First-principles data

ScTaSn (P4/nmm) was studied in r2SCAN meta-GGA, where its net magnetization equals 0.075 T and its P(EF) equals 24 %.

Within r2SCAN meta-GGA, Y5Rh2In4 (Pbam) is found to have a principal component of the electric field gradient at the rhodium site of 12.4 ×10²¹ V/m² and a Rh-site field-gradient asymmetry parameter of 0.82.